Crystal; Space group; System; Theory; Result
Re; P63/mmc; (0001) surface, 15.7 Å film; PBE; density of states within about 0.2 eV of the Fermi level 0.648 states/eV per atom
gallia (Ga2O3); -; (100) slab, thickness of about 12 Å, with substitution of the outermost Ga by In; LDA; ionization energy 7.08 eV